Calculated properties

(100) tetragonal VHf4N4 surface (I4/m, #87), film thickness 6.9 Å by DFT (PBEsol) -> calculated VBM–CBM gap 0.0 eV